First-principles data

PBEsol gives ZnRu₆V₅ (Cmmm) a theoretical band gap Eg of 0.00 eV.
PBEsol gives Cu₂ScMg (Fm-3m) an elastic constant C44 of 56.63 GPa, a ν_VRH of 0.300, an isotropic aggregate VP of 5.256 km s⁻¹, a transverse wave speed cT in a polycrystalline solid of 2.809 km s⁻¹ and a Debye temperature derived from elastic moduli of 373.3 K.
PBEsol+DMFT predicts that HfFe5 (F-43m) has a long-time d-shell moment in the paramagnet (maximum over sites) of 2.506 Bohr magnetons and a largest unscreened (instantaneous) d-shell local moment of 2.757 Bohr magnetons.
HSE06 gives RbAuF6 (R-3) a theoretical maximum gap around the Fermi energy of 4.564 eV and a theoretical HOMO-LUMO gap of 4.564 eV.
r²SCAN gives Al₂ScYN₄ (P2/m) an a of 5.352 Å, a lattice parameter b of 3.123 Å and a unit-cell parameter c of 5.410 Å.
HSE06 predicts that Al₂Ni₅Ge (C2/m) has an electronic DOS in a window of about ±0.4 eV centered on the Fermi energy of 0.337 states/eV per atom.
PBEsol gives the (110) surface of MgY2Se3 (I4/mmm) (11.2 Å film) an electronic DOS in a window of about ±0.2 eV centered on the Fermi energy of 0.402 states/eV per atom.
v2-sregTM predicts that Ga₂In₅Sb₇ (F222) has an electronic DOS in a window of about ±0.4 eV centered on the Fermi energy of 0.423 states/eV per atom.
r²SCAN predicts that RuFeCaSiP (Imm2) has a calculated density of 5.479 g/cm³, a mean distance to the closest neighbouring atom of 2.442 Å, a mean bond length at the Fe site for 4-fold coordination of 2.292 Å and a mean bond length at the Ru site for 4-fold coordination of 2.292 Å.
PBEsol predicts that CuPr₂BaO₅ (P4/mbm) has an a of 6.577 Å and a unit-cell parameter c of 5.811 Å.
vdW-DF3-opt1 gives a neutral Pb vacancy (next to 7 F) in Pb₇F₁₂Cl₂ (P-6) (42-atom cell, from the pure elements) (remark: doubtful: it includes the strain energy of another functional's geometry) a formation energy E_f of 5.96 eV.
BEEF-vdW predicts that Ta3Nb4 (I4/mmm) (remark: doubtful: it includes the strain energy of another functional's geometry) has a heat of formation of 0.00 eV atom⁻¹.
r²SCAN gives a (010)-oriented ordered Sc₀.₅Ga₀.₅N surface (C2/m) (6.2 Å film) (remark: doubtful: the cells may differ in a second way, such as a distortion that only some of them made, so their differences needn't come from the stated change) an IP of 4.22 eV.
MACE-MPA-0 (machine-learned potential) gives a C-on-N substitution (next to 6 Hf) in TiZrHf₂N₄ (P3m1) (1 in 16) an energy of substitution of 1.49 eV.
r²SCAN+D3(BJ)+SOC gives the (11-20) surface of La2PdAgGe2 (P-6m2) (4.4 Å film) a work function of 3.81 eV.
HSE06 predicts that a (100)-oriented NiSc₃C₄ surface (Immm) (3.4 Å film) (remark: doubtful: it includes the strain energy of another functional's geometry) has a surface energy γ of 1.93 J/m2.
vdW-DF2 gives a 2D sheet of MoZnO₄ (C2/c) (1 layer) an electron affinity of 5.07 eV.
r²SCAN+SOC gives Zr3NbCu2 (P4/mmm) an electronic DOS in a window of about ±0.4 eV centered on the Fermi energy of 1.120 states/eV per atom.
HISS gives a Pt-on-Pd substitution in PdMg₅ (P31m) (1 in 12) an electronic DOS in a window of about ±0.4 eV centered on the Fermi energy of 0.320 states/eV per atom.
SevenNet-0 (machine-learned potential) predicts that Hf2VC3 (I4/mmm) has an elastic constant C44 of 90.64 GPa, a ν_VRH of 0.303, an isotropic aggregate VP of 6.311 km s⁻¹, a transverse wave speed cT in a polycrystalline solid of 3.353 km s⁻¹ and a Debye temperature derived from elastic moduli of 494.4 K.
r²SCAN gives Ti₄N (Cmmm) an a of 6.928 Å, a lattice parameter b of 6.973 Å and a unit-cell parameter c of 3.018 Å.
PBEsol predicts that HfSc₂MgN₄ (P2/m) has an electronic DOS in a window of about ±0.4 eV centered on the Fermi energy of 0.065 states/eV per atom.
PBEsol predicts that Ga2BP3 (Cm) has a volume per atom of 16.9 A^3/atom.
r²SCAN predicts that an As-on-Se substitution (site 2 of 3) in CuLa₃SiSe₇ (P6₃) (1 in 14) has an energy of substitution of 2.42 eV.
r²SCAN predicts that a Mn-on-Fe substitution (site 2 of 2) in hexagonal FeBaO₃ (1 in 6) has an a of 5.637 Å, a unit-cell parameter c of 13.70 Å, a doped-site bond distance d_avg, averaged over the 6 nearest neighbours of 1.915 Å and a ΔV_atom/V_atom of 0.687 %.
MACE-MPA-0 (machine-learned potential) gives SrMgSn (Pnma) a heat of formation of -0.57 eV atom⁻¹.
r²SCAN predicts that the (0001) surface of Ru2Co5 (R-3m) (14.2 Å film) has a mean distance to the closest neighbouring atom of 2.508 Å, a geometric slab thickness excluding atomic radii of 12.12 Å and a shortest interatomic distance of 2.484 Å.
HSE06 predicts that neutral Sn on the Ir site (4-fold site) in SnGaIr₂Ba (P4/nmm) (30-atom cell) has an electronic DOS in a window of about ±0.4 eV centered on the Fermi energy of 0.422 states/eV per atom.
HISS+SOC gives the (010) surface of Sn2Ge3Se4Te (Cm) (8.2 Å film) an electron affinity of 3.82 eV.
r²SCAN+rVV10 gives a neutral O interstitial in LiLa2RuO6 (P21/c) (40-atom cell, from the pure elements) (remark: not the ground state) a formation energy E_f of 1.74 eV.
HISS+SOC gives a neutral O vacancy (site 1 of 2) in NbAlSr₂O₆ (I4/m) (40-atom cell) a theoretical maximum gap around the Fermi energy of 3.803 eV and a theoretical HOMO-LUMO gap of 1.481 eV.
r²SCAN gives Co₈TiZr₃Sc₄ (Pm-3m) (remark: doubtful) an electronic DOS in a window of about ±0.4 eV centered on the Fermi energy of 0.402 states/eV per atom, a spin polarization around the Fermi energy of 48.44 %, a Hill-averaged shear modulus GH of 75.22 GPa, an E_Hill of 187.2 GPa, an ω_max(Γ) of the simulation cell of 297.1 cm^-1 and a max. atomic spin moment ms of 1.283 Bohr magnetons.